DFT results

With CCSD(T)//ωB97X-D3(BJ), we obtain for the gas-phase reaction e + AuO → O⁺ + Au + 2e (remark: not checked against measurements; includes a large, rough spin-orbit shift) a thermochemical onset at 0 K of 15.69 eV.

With DFT-r2SCAN, we obtain for H_i in a-In-Zn-O (In:Zn = 1:1) (simulation cell of 162 atoms, sample ID 7, Fermi level at the conduction band bottom, energies vs. ½H$_{2}$) (remark: a learned potential made the glass; not checked against measurements) an E$_{form}$ (q = +1, most stable site) of -1.54 eV and a formation energy at the most stable site in charge state -1 (hydride only at charge -1) of 0.99 eV.

With ωB97M-V/SMD//B3LYP-D4 with 12 explicit outer waters, we obtain for the ionic dissociation of C$_{6}$H$_{5}$NO$_{2}$ in liquid H2O yielding C$_{6}$H$_{4}$NO$_{2}$⁻ + H⁺ (ligand, in any protonation state: picolinate) (remark: the method's mean absolute error on like measurements is 1.1 log units) an acid ionization constant (pK_a) at 25 °C of 5.2 and a Δ$_{r}$G⦵(25 °C) of 29.5 kJ/mol.

With ωB97M-V//ωB97X-D3(BJ), we obtain for the gas-phase dissociative ionization e⁻ + Hf(NMe2)(OH)2 → Hf(OH)2 + NMe2⁺ + 2 e⁻ (remark: not checked against measurements; a ground state's spin is unsure; the ion is taken intact, though it has a lower isomer) a thermochemical onset at 0 K of 12.47 eV.

With RPBE//rev-vdW-DF2, we obtain for the dissociation of adsorbed RuH$_{2}$ into adsorbed RuH and adsorbed H on the Ru/Si-terminated (110) surface of CsCl-type RuSi (remark: this method puts whole depositions too far uphill) a reaction energy E$_{rxn}$, non-interacting separate adsorbates of 0.38 eV.

Calculations on the gas-phase dissociative ionization e⁻ + Hguan → CH3CHNHC(N(CH3)2)NCH(CH3)2⁺ + CH3 + 2 e⁻ (parent molecule: N,N'-diisopropyl-N'',N''-dimethylguanidine) with B2GP-PLYP-D3(BJ)//ωB97X-D3(BJ) (remark: this method's mean absolute error is over its lab check's limit) yield a thermochemical onset at 0 K of 8.84 eV.

Calculations on the second intermediate in the aqueous cleavage of the Si-C bond of Si(OH)3-CH2SiH3 (a cluster model of SiC or SiCO) by acid hydrolysis with H3O⁺ (1 further explicit water, etchant at 1 mol/L, dissociative path; at this point: with the bond broken and nothing in its place) with ωB97M-V/SMD//B3LYP-D4 yield an IAO atomic charge at the Si centre of 1.93 e and an IAO partial charge of the leaving carbon atom of -0.89 e.

Calculations on H at an interstitial site in tungstenite (WS$_{2}$) (P6$_{3}$/mmc) (2H polytype, at the measured lattice, charge -1, atom: S with 1 H at 1.47 Å and 3 W at 2.42 to 2.71 Å, 1.5 Å from the defect) with DFT-r2SCAN yield a net Bader charge on S in the ground state of -0.50 e and a shift in the QTAIM atomic charge of S from its value in the defect-free crystal of 0.18 e.

With ωB97M-V/SMD//B3LYP-D4, we obtain for the scission of the Si-N bond of Si(NH$_{2}$)$_{2}$F-NHSiH$_{3}$ (a Si3N4 model cluster) by HF$_{2}$⁻ in aqueous solution (1 further explicit water, etchant at 1 mol/L, associative path) (remark: this method missed its lab check; with so few waters the separated reactants lie too high, so the etchant seems too reactive) a ΔG for forming the fourth intermediate, an adduct, from the isolated reactants at 25 °C of 22.7 kJ/mol, a Gibbs energy change from the isolated reactants to the fifth transition state (H transfer) at 25 °C of 29.4 kJ/mol, a free-energy difference at 25 °C (fifth intermediate, an adduct, minus separated reactants) of 23.3 kJ/mol and a Gibbs energy ΔG of the post-reactive complex relative to the reactants at infinite separation (25 °C) of -35.5 kJ/mol.

Calculations on the reaction Al-O + H2O → Al-OH + H-O of one molecule with one Al-O bond in amorphous MgAl$_{2}$O$_{4}$ network (one scissile bond (1.84 Å, chosen for a low TS), attacked Al center bound to 5 O, leaving-group O to 2 Al and 1 Mg at 94° and 141° to the scissile bond) with r2SCAN on r2SCAN+rVV10 geometries (remark: the same calculation in r2SCAN+rVV10 missed its lab check on reaction energies; a learned potential made the glass; other bonds change too; the search is unsure in glasses with a metal) yield a Δ$_{r}$E relative to the infinitely separated molecule and glass, negative if exoergic of -0.46 eV.

With optB88-vdW//rev-vdW-DF2, we obtain for H atom transfer from adsorbed SiHF$_{2}$ to the Si-terminated Mo$_{3}$Si(110) surface, leaving SiF$_{2}$* (remark: not checked against measurements) a reaction energy E$_{rxn}$, non-interacting separate adsorbates of 0.38 eV.

Calculations on a Ga atom (bonded to 4 O at 1.82 to 1.92 Å) in amorphous In-Ga mixed oxide with a molar In-to-Ga ratio of 1:1 (pristine structure from quench run 2) with r2SCAN with semicore states (remark: such values missed their lab check; a learned potential made the glass) yield a quadrupole interaction constant C_Q of the ⁷¹Ga nucleus of 19.7 MHz.

With transition-state theory on r2SCAN+rVV10 with RPBE's prefactor, we obtain for a single Au adatom on Co(0001) (remark: this method missed its lab check on barriers; only a scale, as the barrier is under 3 kT) a single-path hopping rate in the most favorable direction at 100 °C of 5.3e+10 s⁻¹, a single-path hopping rate in the most favorable direction at 250 °C of 1.2e+11 s⁻¹ and a single-path hopping rate in the most favorable direction at 400 °C of 1.9e+11 s⁻¹.

Calculations on an O atom (bonded to 3 In and 1 Zn; 2.78 Å from the defect) at an O vacancy holding one H (charge -1; as H on metal; the missing O was bonded to 3 In; nearest metals In at 1.9 Å, In at 2.0 Å, In at 2.2 Å, Zn at 3.0 Å and In at 3.1 Å) in amorphous form of InGaZnO$_{4}$ with DFT-r2SCAN (remark: not checked against measurements; a learned potential made the glass; it may ionize in a larger cell; metals trap two of the electrons, and in HSE06 such forms are almost never as stable as charge +1; without the cell's charged background, about 0.2 eV higher per unit of positive charge; with the core hole its sign may differ) yield an O 1s binding energy shift in the initial-state approximation, relative to the O mean in the pristine film of 0.03 eV and an initial-state O 1s core-level shift (CLS) from the same atom's binding energy in the pristine structure of -0.08 eV.

With r2SCAN+rVV10, we obtain for a C atom (bonded to H, O and 2 C; one of 3 alike) of gaseous triisopropoxyborane (B(OiPr)3) (isolated gas-phase molecule) a r(C-H) of 1.09 Å, a r(C-O) of 1.44 Å, a lower end of the C–C bond-length range of 1.51 Å and a maximum bond distance r$_{max}$(C–C) of 1.52 Å.

Calculations on Al(N(CH$_{3}$)$_{2}$)F$_{2}$ adsorbed on Al/Rh-terminated RhAl(110) with optB88-vdW//rev-vdW-DF2 (remark: the same calculation in rev-vdW-DF2 missed its lab check on binding energies) yield a harmonic free energy of adsorption at 10 Pa and 200 °C of -1.09 eV, a harmonic free energy of adsorption at 10 Pa and 300 °C of -0.80 eV and a harmonic free energy of adsorption at 10 Pa and 400 °C of -0.51 eV.

With rev-vdW-DF2, we obtain for the reaction Mo(N(CH3)2)4* → Mo(N(CH3)2)3* + N(CH3)2* on Si-terminated tetragonal MoSi2(112) (remark: this method missed its lab check; the path may rise further; the barrier may be too low, as DFT didn't follow the whole path; only an estimate, as no saddle converged) an E$_{a}$ from the adsorbed reactant of 0.43 eV and an E$_{TS}$ − E(gas-phase reactant) of -1.28 eV.

With HSE06-D3(BJ)//r2SCAN+rVV10, we obtain for the reaction O-[C4H12NSi]* + Mo(NMe2)4 → O-Mo(NMe2)3* + [C4H12NSi]NMe2 (Mo(NMe2)4 = tetrakis(dimethylamido)molybdenum) at a full inhibitor layer of bis(dimethylamino)dimethylsilane (bound by SiMe2(NMe2)2 + H* → SiC4H12N* + C2H7N; 1.8 per nm²) on non-crystalline Al$_{2}$O$_{3}$ with 7.2 surface OH groups per square nanometer (simulation cell cross-section 1.11 nm²) (remark: not checked against measurements; its electronic state is in doubt; one patch of a glass that a learned potential made; the slab has a lower form) a reaction energy from the separated reactants to the adsorbed products of 1.54 eV.

With harmonic transition-state theory on rev-vdW-DF2, we obtain for CH$_{3}$NH$_{2}$* → CH$_{3}$* + NH$_{2}$* on the Ni/Si-terminated NiSi(010) surface (b < a < c) (remark: this method missed its lab check on barriers) a log10 of the rate constant of the forward reaction in s⁻¹ at 200 °C of -5.9, a log10 of the rate constant of the forward reaction in s⁻¹ at 300 °C of -2.5, a log10 of the rate constant of the forward reaction in s⁻¹ at 400 °C of 0.0, a log10 of the reverse reaction rate per site in s⁻¹ at unit coverages and 300 °C of -10.3 and a log10 of the reactive sticking coefficient at 300 °C of -7.5.

With HISS, we obtain for interstitial H in amorphous In2O3 (180-atom sample no. 2, Fermi level at the conduction band minimum, against ½H2) (remark: a learned potential made the glass; the activation energy is too high, to judge by measurements) a combined formation (lowest) and long-range migration energy, E$_{f}$ + E$_{b}$, in the +1 charge state of 0.01 eV.

Calculations on a Zn atom (bonded to 4 O; 3.98 Å from the defect) at interstitial H (charge -1; as H on metal; nearest metals Zn at 1.7 Å, Zn at 1.8 Å, Zn at 2.4 Å, Zn at 2.6 Å and Zn at 2.6 Å) in amorphous In-Ga-Zn-O (In:Ga:Zn = 1:1:4) with DFT-r2SCAN (remark: such values missed their lab check; a learned potential made the glass; usually not the lowest form at this charge) yield a ⁶⁷Zn quadrupole coupling C_Q (eQV_zz/h) of -19.2 MHz and an asymmetry parameter η of the electric field gradient tensor of 0.76.

With transition-state theory with Eckart tunneling on ωB97M-V//ωB97X-D3(BJ), we obtain for the gas-phase conversion of TaBr$_{5}$ to TaBr$_{4}$Cl via protonolysis by HCl with release of HBr (remark: this method missed its lab check on rates) a decadic logarithm of the reaction rate constant in cm³ per molecule per second at 100 °C in the high-pressure limit of -16.1, a decadic logarithm of the reaction rate constant in cm³ per molecule per second at 200 °C in the high-pressure limit of -15.5, a decadic logarithm of the reaction rate constant in cm³ per molecule per second at 300 °C in the high-pressure limit of -15.0 and a decadic logarithm of the reaction rate constant in cm³ per molecule per second at 400 °C in the high-pressure limit of -14.7.

Calculations on the reaction Mo(HCl)NCl2* → MoNCl2* + HCl* on Mo/N-terminated β-Mo2N(001) with harmonic transition-state theory on rev-vdW-DF2 (remark: this method missed its lab check on barriers) yield a log10 of the reverse reaction rate per site in s⁻¹ at unit coverages and 300 °C of 10.7.

Calculations on adsorbed cyclo-CH$_{2}$CHCHCH$_{2}$CHCHCHCH on the (111) surface of copper with detailed balance with unit sticking on optB88-vdW//rev-vdW-DF2 (remark: the same calculation in rev-vdW-DF2 missed its lab check on binding energies) yield a log10(k$_{des}$/s⁻¹) at 200 °C of 9.7, a log10(k$_{des}$/s⁻¹) at 300 °C of 11.1 and a log10(k$_{des}$/s⁻¹) at 400 °C of 12.0.